SCAN run on BaSr3O3 [R3m, No. 160] (remark: doubtful: it includes the strain energy of another functional's geometry) finished: excess enthalpy over a mechanical mixture of P-43m Ba4O3 and P-43m Sr4O3 = 9.272 meV atom⁻¹